[DFT-PBE] Ir1 Ni1 Si2(010) slab (#26), thickness t = 17.9 Å: surface energy σ = 2.6 J/m2
[DFT-PBE] Ge2 Hf3 (#127), As_Ge, 1 in every 12 substituted (remark: doubtful: it includes the strain energy of another functional's geometry): ΔE_sub = -0.5 eV
[r²SCAN+rVV10] S2 Sn1 Ta1 (#194): density of states within about 0.2 eV of the Fermi energy = 0.278 states/eV per atom
[DFT (LDA)] S6 Sc1 Ta1 (#6): bulk modulus B = 56 GPa
[DFT-PBEsol] Al2 Lu1 O9 Y3 (#157): formation energy = -3.3 eV per atom
[DFT-PBE] Al1 As1 Ga2 Sb2(100) slab (#44), thickness t = 6.4 Å: ionisation energy = 4.7 eV
[RPBE] Hf1 Sc1 Si1 (#194) (remark: doubtful: it includes the strain energy of another functional's geometry): formation energy = -0.4 eV per atom
[r²SCAN+D3(BJ)] Mo1 S1 Se1 (#164), v_Se^{0}, periodic cell with 24 atoms: average nearest-neighbor outward relaxation at the defect site = -0.055 Å, largest atomic shift in the host crystal = 0.056 Å